Simulation summary

According to hybrid DFT (HSE06), a (010)-oriented surface of In$_{4}$AlAs$_{2}$Sb$_{3}$ in Cm (8.9 Å thin film) has an ionization energy of 5.19 eV. According to LDA+SOC, a Pd substitutional on Pt in LiMg$_{2}$Pt in R$\bar{3}$m (25% Pd doping, +2% biaxial strain in the (111) plane) has a DOS near E$_{F}$ (about ±0.4 eV) of 0.366 states/eV per atom.